Crystal & Space group & System & Theory & Remark & E_f [eV] \\
\hline
CaMnGe2O7 & C2, monoclinic & neutral argon interstitial (Ar_i), 33-atom cell, μi = μi(pure element) & HSE06 & doubtful: the cell, or its vacuum, may be too small for this result & 4.50 \\
Ga3AlTeSe3 & P3m1, trigonal & neutral selenium vacancy (VSe) (site 1 of 6), 64-atom cell, μi = μi(pure element) & r2SCAN+D4 & doubtful: it includes the strain energy of another functional's geometry & 2.80 \\
ZrTaIr6 & P4/mmm & neutral Zr-on-Ir antisite (site 1 of 2), 32-atom cell, from the pure elements & MACE-MPA-0 (machine-learned potential) & - & 1.07 \\
Bi3SbSe3Te3 & Cm & neutral F interstitial, 30-atom cell, from the pure elements & mBEEF & doubtful: it includes the strain energy of another functional's geometry & -1.89 \\
Sc2Pd8Te & P4/mmm, tetragonal & neutral hydrogen interstitial (H_i), 33-atom cell, μi = μi(pure element) & r2SCAN+SOC & doubtful: it includes the strain energy of another functional's geometry & 0.13 \\
Sc4CdZnO8 & F-43m, cubic & neutral oxygen vacancy (VO) (next to 1 Cd and 3 Sc), 28-atom cell, μi = μi(pure element) & MACE-MPA-0 (machine-learned potential) & - & 5.25 \\
In4Ga3P2As5 & R3m, rhombohedral & neutral arsenic vacancy (VAs) (site 1 of 5), 42-atom cell, μi = μi(pure element) & PET-OMat-S (machine-learned potential) & - & 1.86 \\
Ni2InSn & Pmm2, orthorhombic & neutral indium vacancy (VIn) (next to 2 In, 6 Ni and 1 Sn), 24-atom cell, μi = μi(pure element) & SevenNet-0 (machine-learned potential) & - & 1.42 \\
Ba2CuAuO4 & P4/mmm, tetragonal & neutral interstitial copper (Cu_i), 32-atom cell, μi = μi(pure element) & BLYP & doubtful: it includes the strain energy of another functional's geometry & 0.69 \\
Pt8Cu & I4/mmm, tetragonal & neutral hydrogen interstitial (H_i), platinum-rich, 27 atoms/cell & HSE06 & doubtful: it includes the strain energy of another functional's geometry & 0.45 \\
GaB4P5 & Imm2, orthorhombic & neutral phosphorus vacancy (VP) (next to 2 B and 2 Ga), 30-atom cell, μi = μi(pure element) & SevenNet-l3i5 (machine-learned potential) & - & 1.48 \\
CsLaIn2Br6 & R3, rhombohedral & neutral lanthanum-on-indium antisite (LaIn) (site 1 of 2), 40-atom cell, μi = μi(pure element) & PET-OMat-S (machine-learned potential) & - & -1.12 \\
RuAl12 & Im-3, cubic & neutral aluminum vacancy (VAl), aluminum-rich, 26 atoms/cell & HSE06 & doubtful: it includes the strain energy of another functional's geometry & 1.00 \\
PdAg & P-6m2 & neutral N interstitial, 36-atom cell, Pd-rich & PBEsol & - & 1.88 \\
SrPt3Ga2 & P6/mmm, hexagonal & neutral gallium vacancy (VGa), 36-atom cell, μi = μi(pure element) & r2SCAN+SOC & doubtful: it includes the strain energy of another functional's geometry & 1.99 \\
In2Al2NAs3 & Amm2 & neutral Al-on-As antisite (site 1 of 2), 32-atom cell, from the pure elements & r²SCAN & - & 2.21 \\
Y8CP3S4 & R-3m, rhombohedral & neutral interstitial yttrium (Y_i), 32-atom cell, μi = μi(pure element) & OFR2 & doubtful: it includes the strain energy of another functional's geometry & 4.80 \\
In3Ga2N5 & R3m & neutral In vacancy (site 1 of 3), 30-atom cell, from the pure elements & MACE-MPA-0 (machine-learned potential) & - & 5.30 \\
Ba8Rh3Ag & R-3m, rhombohedral & neutral barium vacancy (VBa) (next to 1 Ag and 2 Rh), 24-atom cell, μi = μi(pure element) & PBEsol & - & 1.28 \\
AlB3P4 & R3m, rhombohedral & neutral boron vacancy (VB) (site 1 of 3), 32-atom cell, μi = μi(pure element) & r²SCAN & - & 3.25 \\
UGa3 & Pm-3m, cubic & neutral boron interstitial (B_i), uranium-rich, 32 atoms/cell & PBEsol & - & 1.25 \\
Cu9Zn2Ge & P4/mmm & neutral Ge vacancy, 48-atom cell, from the pure elements & r²SCAN & - & 0.92 \\
Ca3Ir4Ge4 & I-43m, cubic & neutral boron interstitial (B_i), 33-atom cell, μi = μi(pure element) & optB88-vdW & doubtful: it includes the strain energy of another functional's geometry & 0.73 \\
Sr3Bi2 & R-3c, rhombohedral & neutral hydrogen interstitial (H_i), bismuth-rich, 30 atoms/cell & MACE-MPA-0 (machine-learned potential) & - & 0.01 \\
Ti3VC2P2 & P3m1 & neutral C vacancy (next to 6 Ti), 32-atom cell, from the pure elements & r2SCAN+D3(BJ) & - & 2.80 \\
Sc2Se3 & C2/c, monoclinic & neutral scandium vacancy (VSc) (site 1 of 2), selenium-rich, 30 atoms/cell & LDA & doubtful: it includes the strain energy of another functional's geometry & 2.66 \\
Ta3MoS7Se & R3m & neutral S vacancy (site 4 of 7), 36-atom cell, from the pure elements & rev-vdW-DF2 & doubtful: it includes the strain energy of another functional's geometry & 3.06 \\
RuTlTeO6 & P312, trigonal & neutral oxygen vacancy (VO), 27-atom cell, μi = μi(pure element) & HSE06 & doubtful: it includes the strain energy of another functional's geometry & 2.03 \\
Ba2Ag4InSn3 & P-4m2, tetragonal & neutral silver vacancy (VAg) (site 2 of 3), 30-atom cell, μi = μi(pure element) & HSE06 & doubtful: it includes the strain energy of another functional's geometry & 1.04 \\
Hf2Nb2TiC5 & R3m, rhombohedral & neutral niobium vacancy (VNb) (site 1 of 2), 40-atom cell, μi = μi(pure element) & HSE06 & doubtful: it includes the strain energy of another functional's geometry & 7.95 \\
Ta4Mo2RuCo & R-3m & neutral Ta vacancy (next to 1 Co, 4 Mo and 3 Ru), 32-atom cell, from the pure elements & PBEsol & - & 3.72 \\
CrB2 & P63/mmc, hexagonal & neutral boron vacancy (VB) (site 2 of 3), boron-rich, 48 atoms/cell & HSE06 & doubtful: it includes the strain energy of another functional's geometry & 1.58 \\